Q: What does r2SCAN meta-GGA give for Pd₂Cl₅F₃ in #8?
A: The distance from palladium to the closest atom in its first coordination shell is 1.868 Å and the maximum first-shell bond length around palladium is 2.454 Å.